Calculated properties

r2SCAN gives monoclinic intermetallic ScZn11Al (C2/m, monoclinic) a worst-axis resistivity scaling figure of merit ρ0 × λ of 18.2 ×10⁻¹⁶ Ω m².
r2SCAN predicts that the 99Ru Mössbauer spectrum of RuAuAl2 (Cmmm) has a ruthenium isomer shift referenced to metallic ruthenium of -0.55 mm/s, a quadrupolar coupling constant at the Ru nucleus of -0.27 mm/s, a principal component of the electric field gradient at the ruthenium site of -3.51 ×10²¹ V/m² and a ηQ(Ru) of 0.71.